Simulation summary

Crystal & Space group & Case & Functional & Remark & Result \\
\hline
N dopant at the O site of amorphous Ga-Zn-O with cation ratio Ga:Zn = 1:1 & - & at an O site originally bonded to Ga at 1.88 Å, Ga at 1.88 Å, Ga at 1.97 Å, Fermi level at the conduction band minimum, against ½N2 and ½O2 & DD-PBE0 & a learned potential made the glass; not checked against measurements, and a related check on crystals missed; a single hole may be bound too weakly; one site in one model & formation energy in charge state 0 4.37 eV \\
In-Ga-Zn oxide (amorphous, 1:1:2 metal atomic ratio) & - & O atom (neighbours Ga at 1.87 Å (which has 4 O), Zn at 1.91 Å (4 O), Ga at 2.01 Å (5 O); 3.15 Å from the defect) at an O vacancy (charge +1; the missing O was bonded to 1 In and 2 Zn; nearest metals Zn at 1.7 Å, Zn at 2.2 Å, In at 2.2 Å, Zn at 2.8 Å and In at 3.2 Å) & DFT (r2SCAN) & a learned potential made the glass; it may ionize in a larger cell; this form is never the stable one in HSE06 & s-projected atomic spin population (PAW sphere) 0.003 electrons; on-site p spin magnetisation within the PAW radius 0.022 electrons \\
amorphous In-Zn-O with In:Zn = 1:5 & - & Zn atom (bonded to 3 O; to 4 O without the defect; 2.64 Å from the defect) at an O vacancy holding one H (charge +1; as H on metal; the missing O was bonded to 4 Zn; nearest metals Zn at 2.0 Å, Zn at 2.1 Å, Zn at 2.2 Å, Zn at 2.6 Å and Zn at 3.6 Å) & LAK on r2SCAN geometries & such values missed their lab check; a learned potential made the glass; includes a lasting rearrangement of the glass & ⁶⁷Zn quadrupolar coupling constant C_Q 49.4 MHz \\
zinc blende ZnS & F4̄3m, no. 216 & pair made of a S-site vacancy and interstitial H (V_S–Hᵢ), in its lowest form at each charge & DD-r2SCAN & not checked against measurements & trace of the relaxation volume tensor for q = +1, E_F at the VBM 1.9 Å^3; charge-state +1 relaxation volume, Fermi level pinned to the conduction band edge 11.8 Å^3; lower bound over defect orientations of the formation energy change per unit tensile biaxial strain in the (001) plane, charge +1, Fermi level at VBM -25 meV/%; maximum dE_f/dε over defect orientations for biaxial tensile strain in the (001) plane, q = +1, E_F at the VBM 28 meV/%; minimum ∂E_form/∂ε over orientations, uniaxial tension along [110] with lateral relaxation, charge state +1, Fermi level at E_v -18 meV/%; formation energy change per unit tensile strain under [110] uniaxial stress, highest value over orientations, q = +1, E_F at the valence band maximum 46 meV/% \\
a-Si₂N₂O surface with 1.7 NH₂ nm⁻², 3.4 OH nm⁻² and 3.4 NH nm⁻² & - & reaction O-H* + Hf(NEtMe)4 → O-Hf(NEtMe)3* + HNEtMe (Hf(NEtMe)4 = tetrakis(ethylmethylamido)hafnium), 1.18 nm² cell & r2SCAN+rVV10 & not checked against measurements; its edge-sharing tetrahedra may be unusually reactive; one patch of a glass that a learned potential made; the slab has a lower form & energy change of reaction from isolated reactants to adsorbed products -2.35 eV; ΔE_r for non-interacting reactants going to non-interacting products -1.51 eV; reaction energy from the separated reactants to the separated products, with the surface annealed -1.69 eV; energy cost of desorbing the volatile by-product 0.84 eV \\
alpha-GeTe & R3m, no. 160 & Re atom occupying a Ge lattice site (Re_Ge) & DD-RSH-CAM & - & minimum Re–Te interatomic distance in charge state -1 2.64 angstrom; magnitude of the Re displacement from its lattice site for defect charge -1 0.15 angstrom \\
pristine Cu₂O(111) & - & ordered monolayer of the phosphonic acid C18H39O3P (R-PO(OH)2 → RPO3H* + H*, R = octadecyl, H* on a surface anion) & rev-vdW-DF2 & not checked against measurements; a non-stoichiometric surface may be more stable; a small difference, which magnifies errors; at one density or more, not every molecule is bonded to the surface; at one density or more, protons moved, so the layer isn't quite the equation's product; at one density or more, includes a rearrangement of the surface & energy change per molecule added on taking the packing density from 3.23 to 4.84 per nm² (negative if energy is released) -3.1 eV \\
clean TiN(100) surface & - & reaction [C5H7O2]* + Ru(C6H6)(chd) → [C5H7O2]Ru(C6H6)* + chd (Ru(C6H6)(chd) = (benzene)(1,3-cyclohexadiene)ruthenium) at a full inhibitor layer of acetylacetone (enol) (bound by Hacac → C5H7O2* + ½ H2; 3.4 per nm²), 1.78 nm² cell, gas at 10 Pa & transition-state theory on optB88-vdW//r2SCAN+rVV10 & not checked against measurements; from a constrained structure, not a true saddle; with estimated vibrations & decadic logarithm of the reaction probability per incident molecule at 250 °C -50.3 \\
AlAu & P2₁/m, no. 11 & 0.2 at.% excess Au, cell with β = 92° & r2SCAN + dilute-defect thermodynamics & this method missed its lab check on diffusion in compounds & effective activation energy at 300 °C of diffusion by the Al vacancy, formation plus migration (across (001)) 1.13 eV; effective activation energy at 300 °C of diffusion by the Au interstitial, formation plus migration (across (001)) 2.33 eV \\
Ta₂N & P3̄1m, no. 162 & vacancy-mediated Mo diffusion, on Ta's site, paired with a vacancy of Ta & DFT (r2SCAN) & this method missed its lab check & Q at fixed vacancy concentration 3.39 eV \\
Nb₃S₄ & P6₃/m, no. 176 & r2SCAN structure & HSE06 + Boltzmann transport with a constant relaxation time & the same calculation in r2SCAN missed its lab check on Hall coefficients for a constant mean free path; the mean Hall coefficient's sign depends on the scattering that is assumed; so anisotropic that a polycrystal's value can lie far from the mean & initial slope dρ_H/dB of the ordinary Hall resistivity for B ∥ a at 295 K (negative if electron-like) -12.3 ×10⁻¹⁰ m³/C; ordinary Hall resistivity per unit field ρ_H/B at 295 K for weak B along c (negative for electron-like conduction) -7.24 ×10⁻¹⁰ m³/C; low-field ordinary Hall constant at 295 K, averaged over field directions (positive if hole-like) -10.6 ×10⁻¹⁰ m³/C \\
ZrSiO₄ glass & - & reaction Zr-O + H2O → Zr-OH + H-O of one molecule with one Zr-O bond, at one 2.12 Å bond picked as typical, with the attacked Zr bonded to 7 O, and the leaving O to 3 Zr at angles of 109° and 132° to the bond, before the molecule comes & r2SCAN+rVV10 & a learned potential made the glass & Bader atomic charge Q of the attacked zirconium centre 2.70 e; Bader effective charge of the departing O atom -1.31 e \\